compound  space group  system  method  result
Ag2Zr(SeO3)2F2  Cmce  (131) surface, ending in F over SeO2  DFT (r2SCAN)  direction-averaged surface stress (tensile positive) 0.1 N/m
tetragonal calcium copper fluoride (CaCuF4)  I4/mcm, tetragonal  (001) facet, terminated by half a plane of Cu, with 2 F beneath  DFT (r2SCAN)  filled surface-state position with respect to the VB maximum 0.42 eV; direction-averaged surface stress (tensile positive) -1.7 N/m